Computed values

compound, space group, method, result
Mg1 Sc1 Zn6, Amm2, DFT (r2SCAN), elastic constant (C44) 3.0 GPa; elastic constant (C55) 53.3 GPa; elastic constant (C66) 56.6 GPa
MgPtAu6, I4/mmm, DFT (r2SCAN), elastic constant (C11) 181 GPa; elastic constant (C12) 138 GPa; elastic constant (C13) 131 GPa; elastic constant (C33) 170 GPa; elastic constant (C44) 26.6 GPa; elastic constant (C66) 47.2 GPa
Cu1 Ga1 Hg2 S4, I-4, DFT (r2SCAN), elastic constant (C16) -0.8 GPa
C12H10N2S2, P21, r2SCAN+rVV10, elastic constant (C46) -1.2 GPa
Ag5 Al7 Sr1, Imm2, DFT (r2SCAN), elastic constant (C44) 44.0 GPa; elastic constant (C55) 51.7 GPa; elastic constant (C66) 52.6 GPa
ordered HfGa0.5Al0.5, Amm2, DFT (r2SCAN), elastic constant (C11) 218 GPa; elastic constant (C12) 119 GPa; elastic constant (C13) 59.4 GPa; elastic constant (C22) 163 GPa; elastic constant (C23) 85.1 GPa; elastic constant (C33) 246 GPa
Ga2 La1 Pt1 Ru1, P4/nmm, DFT (r2SCAN), elastic constant (C11) 169 GPa; elastic constant (C12) 91.0 GPa; elastic constant (C13) 103 GPa; elastic constant (C33) 159 GPa; elastic constant (C44) 22.7 GPa; elastic constant (C66) 33.5 GPa
Ga2 La1 Ni1, Cmcm, DFT (r2SCAN), elastic constant (C11) 163 GPa; elastic constant (C12) 53.0 GPa; elastic constant (C13) 83.8 GPa; elastic constant (C22) 126 GPa; elastic constant (C23) 47.4 GPa; elastic constant (C33) 138 GPa